| Crystal | System | Method | Remark | Shortest bond from adsorbate O to surface Cu [Å] |
|---|---|---|---|---|
| O3 adsorbate on the clean (111) surface of copper | molecular adsorption, coverage 1.14 nm⁻² | vdW-DF2 | at best metastable, as a reacted form is lower in r2SCAN+rVV10 | 1.99 |